Calculated properties

Formula  Space group  System  Method  Remark  Result
(11-20) AlGeO3 surface  P-31m  7.3-Å-thick slab  r2SCAN+D3(BJ)-ATM  -  E_vac − E_CBM 4.59 eV
(11-20) Rh3Cu surface  P-6m2  4.0-Å-thick slab  hybrid DFT (HSE06)  -  mean density of states in a window of roughly ±0.2 eV centred on EF 0.603 states/eV per atom
HfTa2Ge2  P4/mbm  -  DFT-PBEsol  -  mean density of states in a window of roughly ±0.4 eV centred on EF 0.346 states/eV per atom
MgCdHg2Te4  P-42m  gallium substitutional on cadmium (GaCd), 1 in every 4 substituted  hybrid DFT (HSE06)  doubtful: it includes the strain energy of another functional's geometry  ΔE_sub 0.92 eV